Simulation summary

Calculations on Ni₃Fe in R3̄m, rhombohedral with GGA-PBE (remark: doubtful: it includes the strain energy of another functional's geometry) yield a ΔH_f of 0.00 eV per atom.
Calculations on L12 ScIr3 in Pm-3m with GGA-PBE yield a mass density of 16.81 g/cm3, an average distance from each atom to its closest neighbor of 2.789 Å, a lattice constant a of 3.945 Å and a mean Sc-site bond distance (CN = 12) of 2.789 Å.
Calculations on SnMoS₂Se₂ in P6̄m2, hexagonal (+1% biaxial strain in the (0001) plane) with LDA yield an E_strain of 2.622 meV per atom and a mean in-plane stress (negative in compression) of 2.129 GPa.
With r²SCAN, we obtain for WC-type NbN (remark: without LO-TO splitting) a highest-frequency Γ mode without LO–TO splitting of 534 cm^-1.